Simulation summary

| Formula | Case | Functional | Remark | Result |
|---|---|---|---|---|
| single gas-phase pair of neutral S and Ar atoms | lowest electronic state found, head-on collision, by centre-of-mass energy | scalar-relativistic r²SCAN | not checked against measurements | r_min(E = 1000 eV) 0.4397 Å; r_min(E = 3000 eV) 0.2779 Å |
| single gas-phase pair of neutral Fe and Tc atoms | lowest electronic state found, head-on collision, by centre-of-mass energy | scalar-relativistic PBE0 | not checked against measurements | r_min(E = 1000 eV) 0.598 Å; r_min(E = 3000 eV) 0.4185 Å |
| single gas-phase pair of neutral Cr and Mn atoms | lowest electronic state found, head-on collision, by centre-of-mass energy | scalar-relativistic PBE0 | not checked against measurements | r_min(E = 1000 eV) 0.509 Å; r_min(E = 3000 eV) 0.3455 Å |
| single gas-phase pair of neutral Sn and La atoms | lowest electronic state found, head-on collision, by centre-of-mass energy | scalar-relativistic Hartree-Fock | not checked against measurements | r_min(E = 1 eV) 2.428 Å; r_min(E = 3 eV) 2.242 Å; r_min(E = 10 eV) 1.948 Å; r_min(E = 30 eV) 1.649 Å; r_min(E = 100 eV) 1.303 Å; r_min(E = 300 eV) 1.014 Å |
| single gas-phase pair of neutral Ag and Pt atoms | lowest electronic state found, head-on collision, by centre-of-mass energy | scalar-relativistic r²SCAN | not checked against measurements; lacks spin-orbit coupling, which matters here | r_min(E = 1 eV) 1.967 Å; r_min(E = 3 eV) 1.879 Å; r_min(E = 10 eV) 1.707 Å; r_min(E = 30 eV) 1.495 Å; r_min(E = 100 eV) 1.231 Å |
| single gas-phase pair of neutral Be and Rh atoms | lowest electronic state found, head-on collision, by centre-of-mass energy | scalar-relativistic LDA | not checked against measurements | r_min(E = 1000 eV) 0.3554 Å; r_min(E = 3000 eV) 0.2179 Å |
| single gas-phase pair of neutral Na and Hf atoms | lowest electronic state found, head-on collision, by centre-of-mass energy | scalar-relativistic MP2 | not checked against measurements; lacks spin-orbit coupling, which matters here; less sure, as one determinant describes the pair poorly | r_min(E = 1 eV) 2.367 Å |
| single gas-phase pair of neutral He and La atoms | lowest electronic state found, head-on collision, by centre-of-mass energy | scalar-relativistic r²SCAN | not checked against measurements | r_min(E = 300 eV) 0.4856 Å; r_min(E = 1000 eV) 0.295 Å; r_min(E = 3000 eV) 0.1726 Å |
| single gas-phase pair of neutral Fe and Sb atoms | lowest electronic state found, head-on collision, by centre-of-mass energy | scalar-relativistic MP2 | not checked against measurements; less sure, as one determinant describes the pair poorly | r_min(E = 30 eV) 1.375 Å; r_min(E = 100 eV) 1.108 Å |
| single gas-phase pair of neutral Cd and I atoms | lowest electronic state found, head-on collision, by centre-of-mass energy | scalar-relativistic r²SCAN | not checked against measurements | r_min(E = 1000 eV) 0.731 Å; r_min(E = 3000 eV) 0.527 Å |
| single gas-phase pair of neutral V and Ta atoms | lowest electronic state found, head-on collision, by centre-of-mass energy | scalar-relativistic LDA | not checked against measurements; lacks spin-orbit coupling, which matters here | r_min(E = 1 eV) 1.516 Å; r_min(E = 3 eV) 1.475 Å; r_min(E = 10 eV) 1.377 Å; r_min(E = 30 eV) 1.233 Å; r_min(E = 100 eV) 1.028 Å |
| an isolated pair of neutral Tc and Ta atoms | lowest electronic state found, head-on collision, by centre-of-mass energy | scalar-relativistic CCSD(T) | not checked against measurements; lacks spin-orbit coupling, which matters here | r_min(E = 1 eV) 1.613 Å |
| an isolated pair of neutral Ag and Lu atoms | lowest electronic state found, head-on collision, by centre-of-mass energy | scalar-relativistic r²SCAN | not checked against measurements | r_min(E = 1 eV) 2.023 Å; r_min(E = 3 eV) 1.901 Å; r_min(E = 10 eV) 1.687 Å; r_min(E = 30 eV) 1.450 Å; r_min(E = 100 eV) 1.180 Å; r_min(E = 300 eV) 0.947 Å |
| an isolated pair of neutral Ca and Zn atoms | lowest electronic state found, head-on collision, by centre-of-mass energy | scalar-relativistic LDA | not checked against measurements | r_min(E = 1000 eV) 0.516 Å; r_min(E = 3000 eV) 0.3477 Å |
| single gas-phase pair of neutral Ar and Ta atoms | lowest electronic state found, head-on collision, by centre-of-mass energy | scalar-relativistic MP2 | not checked against measurements; lacks spin-orbit coupling, which matters here | r_min(E = 1 eV) 2.257 Å; r_min(E = 3 eV) 1.967 Å; r_min(E = 10 eV) 1.666 Å; r_min(E = 30 eV) 1.383 Å; r_min(E = 100 eV) 1.080 Å |
| an isolated pair of neutral P and Co atoms | lowest electronic state found, head-on collision, by centre-of-mass energy | scalar-relativistic Hartree-Fock | not checked against measurements | r_min(E = 1000 eV) 0.4636 Å; r_min(E = 3000 eV) 0.3082 Å |
| single gas-phase pair of neutral Ga and Y atoms | lowest electronic state found, head-on collision, by centre-of-mass energy | scalar-relativistic MP2 | not checked against measurements | r_min(E = 1000 eV) 0.611 Å; r_min(E = 3000 eV) 0.4287 Å |
| Si + Si system (two neutral atoms in free space) | lowest electronic state found, head-on collision, by centre-of-mass energy | scalar-relativistic LDA | not checked against measurements | r_min(E = 1000 eV) 0.3907 Å; r_min(E = 3000 eV) 0.2382 Å |
| single gas-phase pair of neutral Mo and Sb atoms | lowest electronic state found, head-on collision, by centre-of-mass energy | scalar-relativistic r²SCAN | not checked against measurements | r_min(E = 1 eV) 2.028 Å; r_min(E = 3 eV) 1.934 Å; r_min(E = 10 eV) 1.756 Å; r_min(E = 30 eV) 1.526 Å; r_min(E = 100 eV) 1.225 Å; r_min(E = 300 eV) 0.954 Å |
| an isolated pair of neutral Sc and As atoms | lowest electronic state found, head-on collision, by centre-of-mass energy | scalar-relativistic MP2 | not checked against measurements; less sure, as one determinant describes the pair poorly | r_min(E = 30 eV) 1.304 Å |
| single gas-phase pair of neutral Ti and Ga atoms | lowest electronic state found, head-on collision, by centre-of-mass energy | scalar-relativistic Hartree-Fock | not checked against measurements | r_min(E = 1 eV) 2.159 Å; r_min(E = 3 eV) 1.921 Å; r_min(E = 10 eV) 1.608 Å; r_min(E = 30 eV) 1.304 Å; r_min(E = 100 eV) 1.001 Å; r_min(E = 300 eV) 0.745 Å |
| an isolated pair of neutral Ga and Br atoms | lowest electronic state found, head-on collision, by centre-of-mass energy | scalar-relativistic LDA | not checked against measurements | r_min(E = 1 eV) 1.677 Å; r_min(E = 3 eV) 1.619 Å; r_min(E = 10 eV) 1.482 Å; r_min(E = 30 eV) 1.286 Å; r_min(E = 100 eV) 1.027 Å; r_min(E = 300 eV) 0.807 Å |
| single gas-phase pair of neutral Si and Cu atoms | lowest electronic state found, head-on collision, by centre-of-mass energy | scalar-relativistic ωB97M-V | not checked against measurements | r_min(E = 1 eV) 1.634 Å; r_min(E = 3 eV) 1.540 Å; r_min(E = 10 eV) 1.354 Å; r_min(E = 30 eV) 1.125 Å; r_min(E = 100 eV) 0.880 Å; r_min(E = 300 eV) 0.680 Å |
| F + F system (two neutral atoms in free space) | lowest electronic state found, head-on collision, by centre-of-mass energy | scalar-relativistic MP2 | not checked against measurements | r_min(E = 3000 eV) 0.1561 Å |